Simulation summary

## bare Ru(0001), dicarbonyl(cyclopentadienyl)cobalt adsorbed on a full inhibitor layer of acetic acid (bound by AcOH → C2H3O2* + ½ H2; 7.6 per nm²), less one molecule per cell,, 1.57 nm² cell
optB88-vdW//r2SCAN+rVV10 results
remark: not checked against measurements
molecular adsorption energy (negative if bound): -0.62 eV